PET-MAD-S 1.6 (machine-learned potential) run on W4La2SiGe3C2 [I4mm], +1.6% uniaxial strain along [110], other dimensions held (remark: without LO-TO splitting) finished: highest optical phonon frequency at Γ = 734 cm⁻¹
PET-OMAD-S (machine-learned potential) run on Ti5Te [Cmmm], at 16 GPa (remark: without LO-TO splitting) finished: highest optical phonon frequency at Γ = 316 cm⁻¹
DFT (r2SCAN) run on Cr2Ta [Fd-3m], +2% uniaxial strain along [111], other dimensions held finished: density of states within about 0.2 eV of the Fermi energy = 0.866 states/eV per atom, energy difference ΔE with respect to the unstrained lattice = 6.388 meV per atom, uniaxial stress (tension positive) = 7.384 GPa
DFT-PBEsol run on W2TaHfSi2 [Fmm2] finished: cell volume per atom = 15.4 A^3/atom
DFT (r2SCAN) run on V2CSn MAX phase [P63/mmc] finished: ρ(300 K) = 25.3 micro-ohm cm
vdW-DF3-opt2 run on PbKCsF6 [P3m1] finished: theoretical band gap E_g = 3.40 eV
DFT (LDA) run on CuPb2As3 [Cc], +3% biaxial strain in the (010) plane finished: cell volume per atom = 27.7 A^3/atom
Stillinger-Weber (force field) run on ZnCd3Se4 [R3m] finished: cell volume per atom = 26.3 A^3/atom
DFT-PBEsol run on CO2 (carbon dioxide) [Pna21] finished: Θ_D (elastic) = 1064 K; vs experimental value: CO2 (solid, Pa-3): Debye temperature 140 K (calorimetric, from low-temperature heat capacity)
hybrid DFT (HSE06) run on HfCuP [P-6m2] finished: lowest ω_opt(Γ) (< 0 if imaginary) = 110.8 cm⁻¹
r2SCAN+SOC run on WC2 [R-3m] finished: cell volume per atom = 9.2 A^3/atom
DFT (r2SCAN) run on Al6N5P [P31m] finished: ΔE_f = -1.35 eV atom⁻¹
DFT (LDA) run on CaH2CdO2Cl2 [P3m1] (remark: without LO-TO splitting) finished: highest optical phonon frequency at Γ = 3589 cm⁻¹
WC run on HfZnO3 [R-3] finished: effective mass of electrons = 0.39 m_0
rev-vdW-DF2 run on TaO (tantalum monoxide) [R-3m] finished: theoretical band gap E_g = 0.00 eV
hybrid DFT (HSE06) run on Hf2SiGeO8 [I-4m2] finished: cell volume per atom = 11.1 A^3/atom
DFT (r2SCAN) run on AlGaN2 [R3m] finished: a-axis lattice constant = 3.137 Å, lattice parameter c = 15.37 Å, mass per unit volume = 4.742 g/cc, average nearest-neighbour interatomic distance = 1.902 Å, shortest Al–neighbor distance in the first coordination shell = 1.883 Å, maximum first-shell bond length around aluminum = 1.906 Å
DFT (r2SCAN) run on CuRu5 [P-6m2] finished: basal-plane ρ_e-ph at room temperature = 10.23 micro-ohm cm, 300 K lattice-scattering resistivity along c = 21.67 micro-ohm cm, λ_ep = 0.484, electronic mean free path at room temperature = 5.587 nm
MACE-MPA-0 (machine-learned potential) run on IrRuTiCd [Imm2] finished: cell volume per atom = 15.7 A^3/atom
DFT-PBEsol run on LuGeTe [P4/nmm], on the lattice of ScGeTe finished: basal-plane ρ_e-ph at room temperature = 18.65 micro-ohm cm, 300 K lattice-scattering resistivity along c = 56.43 micro-ohm cm, λ_ep = 0.562, electronic mean free path at room temperature = 6.048 nm
EAM (force field) run on AuNi [P4/nmm], at 2 GPa (remark: doubtful: it relaxed to a cell whose proportions differ from the given one's by over 8%; without LO-TO splitting) finished: highest optical phonon frequency at Γ = 228 cm⁻¹
DFT-PBEsol run on Sn2NiLaGe [I4mm] finished: ρ(300 K) = 19.9 micro-ohm cm
DFT (r2SCAN) run on B3PAsSb [P3m1], at 8 GPa (remark: without LO-TO splitting) finished: highest optical phonon frequency at Γ = 831 cm⁻¹
MGGAC run on Bi3Mg4K [P4/mmm] finished: effective mass of electrons = 0.40 m_0
rMS-RPBEl run on Sr3Ag2Zn2P4 [P-3m1] (remark: doubtful: it includes the strain energy of another functional's geometry) finished: ΔE_f = -0.68 eV atom⁻¹
r2SCAN+SOC run on TiSc2N3 [P-3m1] finished: ΔE_f = -2.12 eV atom⁻¹
hybrid DFT (HSE06) run on AlAgPtRu [F-43m] finished: C44 = 86.06 GPa, Poisson's ratio (Hill) = 0.358, polycrystalline longitudinal elastic wave velocity v_l = 4.817 km s⁻¹, isotropic aggregate V_S = 2.268 km s⁻¹, Θ_D (elastic) = 309.9 K
OFR2 run on CdHgSe2 [Pmc21] finished: ΔE_f = -0.44 eV atom⁻¹
rVV10 run on Mo2SSe2Te [Pm], +2% biaxial strain in the (001) plane finished: lowest ω_opt(Γ) (< 0 if imaginary) = 95.43 cm⁻¹
DFT (r2SCAN) run on AgPS [Pnma], -2.4% biaxial strain in the (001) plane (remark: without LO-TO splitting) finished: highest optical phonon frequency at Γ = 525 cm⁻¹
AM05 run on B4P3Sb [Amm2], -0.75% uniaxial strain along [001] finished: theoretical E_g^dir = 0.533 eV
DFT-PBEsol run on L10 CoPt [P4/mmm], -1% uniaxial strain along [001] finished: lowest ω_opt(Γ) (< 0 if imaginary) = 166.6 cm⁻¹